Calculated properties

With r²SCAN+rVV10//rev-vdW-DF2, we obtain for the dissociation of adsorbed RuO4 into adsorbed RuO3 and O on H-precovered Ru(0001) (11.8 H atoms per nm²) (surface cell area 1.02 nm²) (remark: the same calculation in rev-vdW-DF2 missed its lab check on clean surfaces' barriers; it may split as it lands) a barrier height from the adsorbed reactant to the transition state of 0.28 eV.
With r²SCAN+rVV10, we obtain for CH4 adsorbed on the (0001) face of β-Si3N4 carrying 6.0 × 10¹⁴ cm⁻² NH2 and 6.0 × 10¹⁴ cm⁻² NH (not dissociated, surface concentration 0.67E14 cm-2) a deformation energy of the substrate of 0.00 eV, a ΔE_def of the adsorbate of 0.00 eV, an adsorbate-slab interaction energy, excluding deformation energies of -0.15 eV, a non-local van der Waals contribution to the adsorption energy of -0.09 eV, a change in vibrational zero-point energy (ZPE) due to adsorption of 0.02 eV and a highest normal-mode wavenumber of the adsorbate in the harmonic approximation of 3154 cm-1.
With DFT (r2SCAN), we obtain for an O atom (bonded to 2 In and 1 Ga; 3.56 Å from the defect) at an O vacancy (charge 0; the missing O was bonded to 4 In; nearest metals In at 1.7 Å, In at 2.1 Å, In at 2.2 Å, In at 2.4 Å and Ga at 3.4 Å) in amorphous In-Ga-Zn-O (In:Ga:Zn = 3:1:2) (remark: not checked against measurements; a learned potential made the glass; includes a lasting rearrangement of the glass; with the core hole its sign may differ) an O 1s binding energy shift in the initial-state approximation, relative to the O mean in the pristine film of -0.49 eV and a change in the atom's initial-state O 1s binding energy on introducing the defect of -0.11 eV.
With PBE0-D3(BJ), we obtain for the gas-phase reaction InCl3 + H2O → InCl2(OH) + HCl (remark: not checked against measurements) an enthalpy of reaction at 298 K of 82.1 kJ mol⁻¹ and a reaction entropy at 298 K and 1 bar of 11 J/(mol K).
With r²SCAN+rVV10, we obtain for one CO molecule in densified amorphous SiO2 (at one cell's bottleneck, in a ring of 8 Si and 8 O atoms, centred 1.67 Å from the nearest atom of the undisturbed glass, closest contact C to O 2.42 Å, at the transition state) (remark: the glass is a bond-switching model) a Bader charge q_mol of the molecule of -0.05 e, a molecular bond length d of 1.143 Å, a maximum atomic displacement of the glass of 1.00 Å, a host strain energy of 0.75 eV and a strain energy remaining after removal of the gas of 0.08 eV.
With B2GP-PLYP-D3(BJ)//ωB97X-D3(BJ), we obtain for the gas-phase dissociative electron attachment e⁻ + Al(CH2Ph)Cl2 → AlCl2⁻ + CH2Ph (remark: not checked against measurements; spin-contaminated) a thermochemical reaction threshold ΔE(0 K) of 0.88 eV.
Calculations on the gas-phase reaction YH3 + NH3 → YH2(NH2) + H2 with ωB97M-V//PBE0-D3(BJ) (remark: not checked against measurements; the reactants first form a complex; the barrier from the reactants' complex may be much higher) yield a ΔH^‡ at 298 K for one step, referenced to isolated reactants of -72.4 kJ mol⁻¹, a one-step Gibbs free energy barrier at 298 K and 1 bar relative to the separated reactants of -31 kJ mol⁻¹, a one-step Gibbs free energy barrier at 500 K and 1 bar relative to the separated reactants of -2 kJ mol⁻¹ and a one-step Gibbs free energy barrier at 700 K and 1 bar relative to the separated reactants of 25 kJ mol⁻¹.
Calculations on the reaction SiH4(g) + H* → SiH3* + H2(g) (exchange with a surface group; the molecule's Si atom gives one of its own H atoms to the leaving group, and takes the surface's) at a surface C atom on 4H-SiC(000-1) with an adlayer of H (0.98 nm² supercell) with r²SCAN+rVV10 yield an equilibrium length of the product's newly created Si-C bond of 1.86 Å and an equilibrium length of the product's newly created Si-H bond of 1.49 Å.